r2SCAN+rVV10 predicts that trigonal GeBi3GaSe7 (P3m1) has a formation energy of -0.38 eV per atom. SevenNet-0 (machine-learned potential) predicts that trigonal La2ScLuO6 (P3m1) has a formation energy of -3.44 eV per atom. LDA gives AgAlTe2 (R3m) a formation energy of -0.03 eV per atom. r2SCAN predicts that BaSrHf2O6 (P4/mmm) has a formation energy of -3.74 eV per atom. PBEsol gives orthorhombic HfCoIrSi2 (Cmme) a formation energy of -0.86 eV per atom. PBE gives orthorhombic Rb2Pd3Se4 (Fddd) (remark: doubtful: it includes the strain energy of another functional's geometry) a formation energy of -0.70 eV per atom. r2SCAN gives cubic Mg2Cd (Fm-3m) a formation energy of 0.05 eV per atom. PBE+D3(BJ) predicts that NbMoN2I2 (P-6m2) has a formation energy of 0.09 eV per atom. PBEsol predicts that tetragonal NaBaInP2 (P-4m2) has a formation energy of -0.17 eV per atom. PBE gives trigonal Sn2GeSeTe2 (P-3m1) a formation energy of -0.26 eV per atom. PBE+D3(BJ) predicts that orthorhombic SrAl3Ga (Cmmm) (remark: doubtful: it includes the strain energy of another functional's geometry) has a formation energy of -0.29 eV per atom. PBE predicts that a sheet of Bi4Se3Te3 has a formation energy of -0.32 eV per atom.